DFT-r2SCAN run on Pt2Ir3La in P6/mmm finished: V/N = 18.1 Å³/atom